{"formula": "MgSeO3·6H2O", "sg": "R3", "xc": "r2SCAN + SOC", "valence spin splitting [meV]": 1, "conduction spin splitting [meV]": 110}